r2SCAN + a wind-force scattering model run on Al3Zr (I4/mmm), jump of one host Al atom into a neighboring Al vacancy, 2.93 Å jump with fractional vector -0.5, 0, 0.12, from the 4d Al site to the 4e Al site, D023 structure (remark: this method missed its lab check; the scattering model may not suit this case; its sign is often wrong in transition metals) finished: electron-wind coefficient K, the wind's effective charge times the resistivity (negative if pushed along the electron flow) (current along the jump) = -78 μΩ cm, electron-wind coefficient K, the wind's effective charge times the resistivity (negative if pushed along the electron flow) (current along c) = -46 μΩ cm, electron-wind coefficient K, the wind's effective charge times the resistivity (negative if pushed along the electron flow) (current across c) = -114 μΩ cm
r2SCAN+rVV10 on rescaled rev-vdW-DF2 geometries run on substitutional Ti at the Ru site 0.2 Å below the Ru/Si-terminated (110) surface of CsCl-type RuSi (remark: the same calculation in rev-vdW-DF2 missed its lab check on pure metals) finished: substitution energy (Ti taken from solid Ti, Ru returned to solid Ru) = -0.07 eV, segregation energy (from the like site 4.2 Å deep, negative if this site is favored) = -1.31 eV